{"compound": "Ce-doped antipolar orthorhombic Pbca ZrO2 with 6.25% of the cation sites occupied by Ce", "system": "clamped to the polar phase's (111) plane at 0% biaxial strain, in its own lowest orientation, one quasi-random Zr30Ce2O64 cell", "method": "r2SCAN+rVV10", "mean atomic charge of Ce from Bader analysis [e]": 2.41, "mean atomic charge of Zr from Bader analysis [e]": 2.69, "mean atomic charge of O from Bader analysis [e]": -1.34}
{"compound": "non-polar orthorhombic (Pbcn) HfO2 with Ce on 12.5% of the cation sites, with the dopants filling adjacent cation planes in turn, normal to the polar phase's b axis", "system": "stress-free, Hf28Ce4O64 cell", "method": "r2SCAN+rVV10", "mean atomic charge of Ce from Bader analysis [e]": 2.44, "mean atomic charge of Hf from Bader analysis [e]": 2.73, "mean atomic charge of O from Bader analysis [e]": -1.35}
{"compound": "polar o-HfO2 with 6.25% of the cations replaced by Ce", "system": "(001) film at 0% biaxial strain, one quasi-random Hf30Ce2O64 cell", "method": "r2SCAN+rVV10", "mean atomic charge of Ce from Bader analysis [e]": 2.41, "mean atomic charge of Hf from Bader analysis [e]": 2.73, "mean atomic charge of O from Bader analysis [e]": -1.36}
{"compound": "polar o-Hf0.5Zr0.5O2 with 6.25% of the cations replaced by Ce", "system": "(111) film at -2% biaxial strain, one quasi-random Hf15Zr15Ce2O64 cell", "method": "r2SCAN+rVV10", "mean atomic charge of Ce from Bader analysis [e]": 2.41, "mean atomic charge of Hf from Bader analysis [e]": 2.73, "mean atomic charge of Zr from Bader analysis [e]": 2.69, "mean atomic charge of O from Bader analysis [e]": -1.34}